{"compound": "Ni₃Pd₂Pt₃", "space_group": "Pmmm, no. 47", "method": "r²SCAN + SOC", "orbital moments (spins along c, Pd) [μB]": 0.015, "orbital moments (spins along b, Pd) [μB]": 0.002}